DFT results

Q: What does PBEsol give for the (110) surface of Hf2FeIn in P4/mmm (4.3 Å film)?
A: The surface energy is 1.53 J/m².

Task: estimate the optB88-vdW result for a neutral interstitial O atom in HfTa3C4 in Cmmm (32 atoms/cell).
Answer: density of states within about 0.4 eV of the Fermi level 0.276 states/eV per atom

Q: What does r2SCAN give for a neutral Ag vacancy (site 2 of 4) in Sr3MgAg8 in Cm (36 atoms/cell)?
A: The density of states within about 0.4 eV of the Fermi level is 0.467 states/eV per atom.

Task: estimate the PBEsol result for Pb substituting for In in Ti5In3 in P63/mcm (1 in 12).
Answer: substitution energy -0.13 eV

Task: estimate the HSE06 result for a neutral Pt vacancy in W2RuPt in I4/mmm (32 atoms/cell).
Answer: density of states within about 0.4 eV of the Fermi level 0.406 states/eV per atom

Q: What does HSE06 give for Zn substituting for Ga in MgLa2Ga2 in P4/mbm (1 in 12)?
A: The substitution energy is 0.69 eV.

Task: estimate the PBEsol result for In8GaSn6 in R-3.
Answer: lattice constant a 8.395 Å and lattice constant c 19.14 Å

Q: What does r2SCAN give for neutral antisite Mg on the Cu sublattice in CaMg2Cu2 in C2/m (45 atoms/cell)?
A: The density of states within about 0.4 eV of the Fermi level is 0.429 states/eV per atom.

Q: What does SevenNet-l3i5 (machine-learned potential) give for ordered NaInAs0.75P0.25 in P1?
A: The bulk modulus is 23 GPa.

Q: What does HISS give for Ga-site Al (site 3 of 4) in Mg2ZnGa9 in P4/mmm (1-in-18 replacement)?
A: The density of states within about 0.4 eV of the Fermi level is 0.283 states/eV per atom.

Task: estimate the EAM (force field) result for PdFePt5 in Cm.
Answer: elastic Debye temperature 264.0 K

Q: What does GAM give for Y3RhAlIn2Ge2 in Ama2 (remark: doubtful: it includes the strain energy of another functional's geometry)?
A: The formation energy is -0.53 eV per atom.

Q: What does AM05 give for the (100) surface of LaNi9In2 in P4/mbm (12.3 Å film) (remark: doubtful)?
A: The work function is 4.28 eV.

Q: What does optB88-vdW give for the (10-11) face of Mg2YAs2 in P-3m1 (13.1 Å slab)?
A: The work function is 2.82 eV.

Q: What does MACE-MPA-0+D3(BJ) (machine-learned potential) give for Ba3Sn2 in P4_32_12?
A: The volume is 38.3 Å³ per atom.

Q: What does HSE12s give for the (010) face of AgMnO4 in P2_1/c (4.2 Å slab)?
A: The calculated smallest direct gap is 2.359 eV.